DFT results

HSE06+SOC gives conduction electrons in As2BaO7Zn (#14) a Seebeck coefficient at 600 K (doping 1e+18 per cm³) of -478 μV/K, a Seebeck coefficient at 600 K (doping 1e+19 per cm³) of -283 μV/K and a Seebeck coefficient at 600 K (doping 1e+20 per cm³) of -114 μV/K. r2SCAN+SOC gives holes in NaLa(SO4)2 (P-1) (remark: The holes are so heavy that they may hop rather than move in bands, which the calculation assumes) a Seebeck coefficient at 900 K (doping 1e+18 per cm³) of 799 μV/K, a Seebeck coefficient at 900 K (doping 1e+19 per cm³) of 600 μV/K, a Seebeck coefficient at 900 K (doping 1e+20 per cm³) of 402 μV/K and a Seebeck coefficient at 900 K (doping 1e+21 per cm³) of 202 μV/K. DFT (r2SCAN) gives BaO5PdSm2 (#127) an electronic permittivity of 5.17, an ionic permittivity of 17.8, a refractive index of 2.27, a birefringence of 0.114, a reflectance below the gap of 0.151 and an electronic polarisability of 18.2 Å³ per formula unit. DFT (r2SCAN) predicts that InAsO4 (Pnma) (at 600 K) has a frequency below which heat is carried (50%) of 51 cm-1 and a frequency below which heat is carried (90%) of 165 cm-1.